Simulation summary

crystal; case; functional; remark; result
a-Ga-Zn-O (cation ratio Ga:Zn = 2:1); "O atom (bonded to 2 Ga and 1 Zn; 3.64 Å from the defect) at an O vacancy holding one H (charge +1; as H on metal; the missing O was bonded to 2 Ga and 1 Zn; nearest metals Ga at 1.7 Å, Zn at 2.0 Å, Ga at 2.5 Å, Zn at 2.9 Å and Ga at 3.1 Å)"; HSE06 on r2SCAN geometries; "such values missed their lab check; a learned potential made the glass; includes a lasting rearrangement of the glass"; ¹⁷O C_Q 6.22 MHz
sphalerite-type Al0.67Sc0.33N with Ca and Si occupying 8.33% and 8.33% of the cation sublattice, respectively; fully relaxed Al24Sc16Si4Ca4N48 supercell, one special quasi-random structure; DFT (PBEsol); not checked against measurements; energy relative to the wurtzite phase 84.6 meV per formula unit
the aqueous cleavage of the Si-Si bond of SiF3-Si(SiH3)2GeH3 (a cluster model of SiGe) by water; 3 further explicit waters, in pure water, associative path; r2SCAN-D4/SMD//B3LYP-D4; "this method missed its lab check; the change with temperature is unreliable"; "log10 k (Eyring, per bond, k in s⁻¹, 80 °C, pure water) 1.7; log10 k (Eyring, per bond, k in s⁻¹, 160 °C, pure water) 2.3"
cubic SrTiO3 (Pm-3m) doped with F on 4.17% of the O sites (2.1×10²¹ cm⁻³); neutral dopants in a periodic supercell, undoped r2SCAN lattice parameters, without SOC; r2SCAN meta-GGA; "the same calculation in HSE06 missed its lab check; forms that distort the whole host were lower"; calculated shift in bandgap energy from the undoped to the doped crystal (host-like band edges) 0.209 eV
a free-standing (010) film of 6 cation layers cut from non-polar orthorhombic (Pbcn) ZrO2; indexed on a 5.0 × 5.6 × 5.2 Å cell, with 2 H2O taken up on each face per 26 Å² cell; r2SCAN+rVV10; "not checked against measurements; the Pbcn crystal isn't quite a minimum; it may have no barrier to the lower form; only metastable"; "effective coordination number (ECN) in cation layer 1 from the surface, top and bottom averaged 5.7; effective coordination number (ECN) in cation layer 2 from the surface, top and bottom averaged 5.7; effective coordination number (ECN) in cation layer 3 from the surface, top and bottom averaged 5.8"
otherwise Cl-passivated Ge(001)-2×1 surface; reaction Si3H8(g) → Si2H5* + SiH3* (dissociative adsorption) at the two atoms of one dimer (bare Ge and bare Ge), lateral cell area of 2.56 nm²; HSE06-D3(BJ)//r2SCAN+rVV10 with a ωB97M-V cluster correction; "r2SCAN+rVV10 missed its lab check on barriers; one fragment hasn't reached its own site"; "forward reaction barrier from the adsorbed state 0.44 eV; transition state energy with respect to the isolated reactants -0.72 eV; overall activation energy, largest rise from any state to a later one 0.44 eV"
dissociation of adsorbed CH3CH(CH3)OH into CH3CH(CH2)OH* and H* on Ru(0001) carrying 0.6 p-cymene per nm²; 1.59 nm² cell, cymene: p-cymene; rev-vdW-DF2; "this method missed its lab check on clean surfaces' barriers; any barrier to entering the layer is left out"; apparent activation barrier, referenced to the gas-phase reactant -0.16 eV
ferroelectric orthorhombic hafnium dioxide; Mg_Hf-H_i associate, charge 0, spin 1/2, about C1 symmetry, nucleus: Mg with 7 O at 2.05 to 2.41 Å and 1 H at 2.16 Å, part of the defect, 2.1 Å from the atom with the most spin; r2SCAN on HSE06 geometries; "this charge is never the stable one; the electron may be partly the host's own"; "CQ(²⁵Mg) 7.43 MHz; spin density integrated over the atom's Voronoi cell -0.005 electrons"